Q: What does mBJ give for zinc blende CdS (uniaxially strained by +2% along [110])?
A: The direction-averaged hole mass mh (harmonic mean) is 0.568 m_0.
In experiments on unstrained CdS (phase not stated), the hole mass is 0.8 m_e (weighted average).

Task: estimate the HSE06 result for ilmenite-type ZnGeO3 (R-3) (applied [0001]–[1-100] shear of +1.5%) (remark: doubtful).
Answer: direction-averaged hole mass mh (harmonic mean) 2.185 m_0

Task: estimate the PBEsol result for MoMg2O5 (Cmcm) (at 15 GPa).
Answer: direction-averaged hole mass mh (harmonic mean) 1.509 m_0

Task: estimate the BLYP result for La2Se2HF (P-6m2).
Answer: direction-averaged hole mass mh (harmonic mean) 1.113 m_0, Hill shear modulus 38.45 GPa, Young's modulus (Voigt–Reuss–Hill average) 96.49 GPa, c11 128.2 GPa and c12 53.16 GPa

Q: What does TASK give for C32H22O2 (P2_1/c)?
A: The direction-averaged hole mass mh (harmonic mean) is 1.059 m_0.

Task: estimate the PBEsol result for Pb2Cd2HgSe5 (Cm).
Answer: direction-averaged hole mass mh (harmonic mean) 0.348 m_0

Task: estimate the PBEsol result for Mg6Se5S (P-62m).
Answer: direction-averaged hole mass mh (harmonic mean) 0.431 m_0

Task: estimate the r2SCAN result for HfAc2N2S2 (I4/mmm) (uniaxially strained by +3% along [001]) (remark: doubtful).
Answer: direction-averaged hole mass mh (harmonic mean) 0.384 m_0

Task: estimate the WC result for AgK5O2Se (P4/mmm).
Answer: direction-averaged hole mass mh (harmonic mean) 1.958 m_0, Hill shear modulus 13.01 GPa, Young's modulus (Voigt–Reuss–Hill average) 34.03 GPa, c11 55.08 GPa and c12 10.22 GPa

Q: What does r2SCAN+D3(BJ) give for C2H12Ga2N2 (P2_1/c) (remark: doubtful)?
A: The direction-averaged hole mass mh (harmonic mean) is 3.600 m_0.

Q: What does WC give for H8N2ClF (F-43m) (at 5 GPa)?
A: The direction-averaged hole mass mh (harmonic mean) is 1.419 m_0.

Q: What does r2SCAN give for Zn2Cd4Se5Te (P3m1)?
A: The direction-averaged hole mass mh (harmonic mean) is 0.299 m_0.

Task: estimate the rev-vdW-DF2 result for AgH4WNTe4 (I-4).
Answer: direction-averaged hole mass mh (harmonic mean) 0.616 m_0 and median energy of optical excitations 1.960 eV

Task: estimate the r2SCAN+D3(BJ) result for Al4S4BrClI2 (P1) (remark: doubtful).
Answer: direction-averaged hole mass mh (harmonic mean) 0.724 m_0

Q: What does rVV10 give for C5H5BrClN (Pca2_1) (at 1.5 GPa)?
A: The direction-averaged hole mass mh (harmonic mean) is 3.005 m_0.

Q: What does r2SCAN+D3(BJ) give for cytosine monohydrate (C4H7N3O2) (P21/c)?
A: The direction-averaged hole mass mh (harmonic mean) is 4.496 m_0.

Task: estimate the WC result for Na3TeF (Pm-3m) ((001) in-plane biaxial strain of +1.5%, no out-of-plane cell relaxation).
Answer: direction-averaged hole mass mh (harmonic mean) 0.790 m_0

Q: What does PBEsol give for WTiRb2N4 (I-4)?
A: The direction-averaged hole mass mh (harmonic mean) is 0.676 m_0.

Q: What does TASK give for Cu2N2C2SO (Pm) (remark: doubtful)?
A: The direction-averaged hole mass mh (harmonic mean) is 1.107 m_0.

Task: estimate the PBEsol result for B3 BeTe (+2.4% [110] uniaxial strain, lateral dimensions fixed).
Answer: direction-averaged hole mass mh (harmonic mean) 0.282 m_0, elastic strain energy 4.254 meV per atom and longitudinal stress in uniaxial tension (+) or compression (−) 2.727 GPa

Task: estimate the PBEsol result for YbNaCs2Cl6 (Fm-3m) (biaxial ε∥ = +2.4%, (001) plane) (remark: doubtful).
Answer: direction-averaged hole mass mh (harmonic mean) 1.798 m_0

Q: What does r2SCAN+D4 give for SbCl5 (P63/mmc) (at 1 GPa) (remark: doubtful)?
A: The direction-averaged hole mass mh (harmonic mean) is 3.372 m_0.

Task: estimate the PBEsol result for Sc2Mg3O6 (R3m).
Answer: direction-averaged hole mass mh (harmonic mean) 1.316 m_0, Hill shear modulus 56.74 GPa, Young's modulus (Voigt–Reuss–Hill average) 149.9 GPa, c11 234.7 GPa and c12 135.6 GPa

Q: What does HSE06 give for NiSrSO6 (P312) ((0001) in-plane biaxial strain of +1%, no out-of-plane cell relaxation) (remark: doubtful)?
A: The direction-averaged hole mass mh (harmonic mean) is 3.162 m_0.

Task: estimate the TASK result for SnY2Te4 (Cm) (at 1 GPa).
Answer: direction-averaged hole mass mh (harmonic mean) 0.689 m_0

Task: estimate the r2SCAN result for ordered In0.8Al0.2P0.6Sb0.4 (I-4m2).
Answer: direction-averaged hole mass mh (harmonic mean) 0.141 m_0, Hill shear modulus 31.07 GPa, Young's modulus (Voigt–Reuss–Hill average) 79.43 GPa, c11 108.7 GPa and c12 25.23 GPa

Q: What does LDA give for a sheet of Ge3TeSeS4 (on the lattice of Sn3TeSeS4) (remark: doubtful: the gap is so narrow that the bands may be inverted)?
A: The direction-averaged hole mass mh (harmonic mean) is 1.119 m_0.

Q: What does LDA give for NbTlNa2O4 (I-42m) ((110) in-plane biaxial strain of +2%, no out-of-plane cell relaxation)?
A: The direction-averaged hole mass mh (harmonic mean) is 2.124 m_0, the elastic strain energy is 4.024 meV per atom and the average in-plane stress (σxx + σyy)/2 (tensile > 0) is 1.982 GPa.

Task: estimate the rev-vdW-DF2 result for C6H3I3 (P2_12_12_1).
Answer: direction-averaged hole mass mh (harmonic mean) 1.633 m_0

Q: What does PBEsol give for TaNaO3 (Cmcm) (remark: doubtful)?
A: The direction-averaged hole mass mh (harmonic mean) is 1.773 m_0.

Q: What does PBEsol give for PbMg2Cl6 (P-31m) (biaxial ε∥ = +1.5%, (0001) plane) (remark: doubtful)?
A: The direction-averaged hole mass mh (harmonic mean) is 1.185 m_0.

Q: What does SCAN give for CaCdOS (P63mc) (+1.5% uniaxial strain along [0001], other dimensions held)?
A: The direction-averaged hole mass mh (harmonic mean) is 0.557 m_0.